{"formula": "MgO", "sg": "Fm-3m", "case": "N on O's site next to a vacancy of Mg, charge +1, spin 1, about Cs symmetry, nucleus: Mg with 6 O at 2.03 to 2.26 Å, 2.81 Å from the atom with the most spin, mean of 2 alike", "xc": "r2SCAN on HSE06 geometries", "e²qQ/h for ²⁵Mg [MHz]": 6.55, "spin-up minus spin-down electron count in the atom's Voronoi cell [electrons]": 0.006}